Simulation summary

Si(001)-(2×1):H surface, apart from the reacting sites, reaction SiH3CH3(g) → SiH2CH3* + H* (dissociative adsorption) at the two atoms of one dimer (bare Si and bare Si), A = 2.36 nm² per surface cell by transition-state theory on rev-vdW-DF2//r2SCAN+rVV10 (remark: r2SCAN+rVV10 missed its lab check on barriers) → log10 of the reaction rate per free site in s⁻¹ from the gas at 1 Torr and 400 °C 2.1, log10 of the reaction rate per free site in s⁻¹ from the gas at 1 Torr and 600 °C 2.0, log10 of the reaction rate per free site in s⁻¹ from the gas at 1 Torr and 800 °C 2.0, log10 of the reaction rate per free site in s⁻¹ from the gas at 1 Torr and 1000 °C 2.0, base-10 logarithm of the rate constant (s⁻¹) at 400 °C, with the adsorbed state as the initial state 9.8, base-10 logarithm of the rate constant (s⁻¹) at 600 °C, with the adsorbed state as the initial state 10.2
α-cristobalite SiO2(101) terminated by 4.9 non-geminal single silanol groups per nm², reaction O-Ru(EtCp)* + H2O → O-Ru(OH)* + EtCpH (co-reactant's ligand exchange; following O-H* + Ru(EtCp)(dmpd) → O-Ru(EtCp)* + Hdmpd; the grafted Ru is bonded to one O and one OH of the surface; dmpd = 2,4-dimethylpentadienyl), A = 1.63 nm² per surface cell by transition-state theory on r2SCAN+rVV10 (remark: this method missed its lab check on barriers; a lower path may exist; a spin crossing wasn't calculated; the products lie above the transition state) → log10 of the reaction rate per free site in s⁻¹ from the gas at 1 Torr and 200 °C 0.9, log10 of the reaction rate per free site in s⁻¹ from the gas at 1 Torr and 300 °C 0.9, log10 of the reaction rate per free site in s⁻¹ from the gas at 1 Torr and 400 °C 0.9, base-10 logarithm of the rate constant (s⁻¹) at 100 °C, with the adsorbed state as the initial state 0.3, base-10 logarithm of the rate constant (s⁻¹) at 200 °C, with the adsorbed state as the initial state 2.7, base-10 logarithm of the rate constant (s⁻¹) at 300 °C, with the adsorbed state as the initial state 4.3
Cl-terminated Si(001)-(2×1), reaction SiH2(g) + Cl* → SiH2Cl* (insertion in a surface bond) at a surface Ge atom next to Si, A = 2.36 nm² per surface cell by transition-state theory on RPBE//r2SCAN+rVV10 (remark: not checked against measurements; a higher saddle may lie on the way; a lower path may exist; a structure isn't fully relaxed) → log10 of the reaction rate per free site in s⁻¹ from the gas at 1 Torr and 600 °C 1.6, log10 of the reaction rate per free site in s⁻¹ from the gas at 1 Torr and 800 °C 1.7, log10 of the reaction rate per free site in s⁻¹ from the gas at 1 Torr and 1000 °C 1.8